DFT results

Within Meep, on r2SCAN, Ba3InO (Pm-3m) is found to have an extinction ratio of the wire grid at 193 nm of 2.7 dB and a transmission of the wire grid at 193 nm of 20 %. VS2Br2 (P-1) was studied in Boltzmann equation in r2SCAN+rVV10, where its ratio of coherence conductivity κc to total lattice thermal conductivity κL at 300 K (BTE with the r2SCAN functional) equals 2.46 % and its average phonon linewidth-to-frequency ratio at 300 K from the Boltzmann transport equation with r2SCAN equals 2.22 %. Within r2SCAN+rVV10, Nb4H3Se2S6 (P-6m2) is found to have a degree of current spin polarization (negative when minority-spin dominated) of 27 %, a root-mean-square band velocity at EF of 1.62 10⁵ m/s, a smallest principal value of the plasma frequency tensor of 0.14 eV, a resistivity scaling figure of merit ρ0 × λ of 149.1 10⁻¹⁶ Ω m², a best-axis ρλ product of 101.6 10⁻¹⁶ Ω m² and a plasma energy along the a direction of 1.04 eV. Within r²SCAN, Zr2TiRh3 (Immm) is found to have a bulk modulus B0 of 182 GPa. Within HSE, GaSY2 (Cmcm, No. 63) is found to have a volumetric mass density of 5.18 g/cm³ and an energy relative to competing phases of 0 meV atom⁻¹. Within r2SCAN+rVV10, the Hf4N6Sr(130) surface (Cmcm, No. 63) is found to have a surface energy σ of 1.6 J/m^2. BiPSc2 (P6_3/mmc, No. 194) was studied in r2SCAN+rVV10, where its formation energy from the elements equals -1.3 eV per atom. AlAu2Zn (P4mm, No. 99) was studied in r²SCAN, where its mean atomic volume equals 16 Å³ per atom.